According to B3LYP-D4/C-PCM with no outer waters, [NiBr(H₂O)₅]+ in water (octahedral triplet, two unpaired electrons) has a d(Ni–Br) of 2.527 angstrom, a shortest Ni–OH2 bond length of 2.097 angstrom and a longest Ni–water bond distance of 2.111 angstrom.